LiHf3H8 [Pm-3m], element: H | r²SCAN, harmonic | one-dimensional root-mean-square displacement of hydrogen at 298 K from r2SCAN 0.130 Å